Simulation summary

We ran HSE06 ΔSCF on r²SCAN+rVV10 geometries on a Hf atom (in HHfI2O; bonded to O and 2 I, and to 3 O of the surface) of the adsorbed product of the step O-HfI3* + H2O → O-HfI2(OH)* + HI (earlier: HfI4 binds at O-H and loses I as HI) on hydroxylated (-111) face of monoclinic-phase HfO2 bearing 2.3 terminal and 2.3 bridging OH groups per square nanometer (surface coverage 0.76 nm⁻²) (remark: its lab check passed, but had no case like this; the product may have lower forms; less sure for a transition metal in a compound) and found that its E_B(Hf 4f7/2) − E_B(substrate Hf 4f7/2) is 0.59 eV.